Simulation summary

r²SCAN+rVV10 gives CuAl2(211) [I4/mcm] deposited on SnSe(010) [Cmcm] a closest atomic contact across the interface of 2.56 angstrom and an interface dipole (ID) of 0.35 eV.
r²SCAN with HSE06 band edges gives a TaB contact to 3C-SiC(001) (remark: this method failed its lab check) an electron injection barrier of 0.46 eV and a hole injection barrier of 1.76 eV.
r2SCAN gives the HfO2/crystalline Mo3WN4 interface, with 7 O/nm² at the interface (remark: a learned potential made the glass) a Φ_m,vac (separated metal slab) of 6.296 eV.
r²SCAN+rVV10 gives SrS(100) [Fm-3m] deposited on GaSb(100) [F-43m] a work of separation of 0.65 J m-2, a closest atomic contact across the interface of 2.46 angstrom and an interface dipole (ID) of -1.72 eV.
HSE06+SOC gives a CdS1−xTex (x = 0.875)/CdTe heterostructure on a (001) CdTe substrate a conduction band offset of CdTe with respect to CdS0.125Te0.875 of 0.185 eV, a valence band offset of CdS0.125Te0.875 with respect to CdTe of -0.017 eV, a computed band gap E_g of CdS0.125Te0.875 of 1.099 eV and a computed band gap E_g of CdTe of 1.266 eV.
r2SCAN gives S substituting for Si at the TiN(001)/Si(001) interface (0.67×10¹⁴ per cm²) (remark: an idealized interface; this method failed its lab check) an impurity energy at the interface relative to the Si interior of -2.99 eV and an electron Schottky barrier height shift, doped minus undoped of 0.02 eV.
r²SCAN+rVV10 gives Ba2OTe(001) [P4/nmm] deposited on Bi2Al4O9(001) [Pbam] a work of separation of 0.34 J m-2, a closest atomic contact across the interface of 2.78 angstrom and an interface dipole (ID) of 0.00 eV.
r²SCAN+rVV10 gives Fm-3m TaC(100) on P212121 BeO2H2(001) (remark: this method failed a lab check: work of separation) a work of separation of 0.86 J m-2.